Computed values

- IGZO (InGaZnO4) in P2/m, F_i, Ga and Zn ordered in rows, charge +2, spin 3/2, about Cs symmetry, nucleus: In with 6 O at 2.14 to 2.25 Å, 7.38 Å from the atom with the most spin, mean of 2 alike: PBEsol on HSE06 geometries N↑ − N↓ in the atom's Voronoi cell 0.000 electrons
- monoclinic HfO2 in P21/c, Ba on Hf's site next to C on O's site, charge +1, spin 1/2, on the O site with 3 Hf at a mean 2.08 Å, about C1 symmetry, nucleus: Hf with 6 O at 2.07 to 2.22 Å and 1 C at 2.37 Å, 2.37 Å from the atom with the most spin: DD-PBE0 on HSE06 geometries (remark: this charge is never the stable one) N↑ − N↓ in the atom's Voronoi cell 0.015 electrons